NbLiNaBr6 (P-31c) / r2SCAN+rVV10 shifted to the HSE06 gap / theoretical energy difference ΔE (absorption onset minus band gap) 0.17 eV / lowest photon energy with direct absorption coefficient α_dir ≥ 10 μm⁻¹ 1.65 eV / linear absorption coefficient (direct transitions, 589 nm) 0.00 per μm / photovoltaic efficiency limit of a 0.5 μm film from direct optical transitions 15.5 %